Simulation summary

Task: estimate the PET-MAD-S 1.6+D3(BJ) (machine-learned potential) result for ordered Cd$_{0.75}$Zn$_{0.25}$S [R3m, No. 160].
Answer: enthalpy of formation -0.88 eV atom⁻¹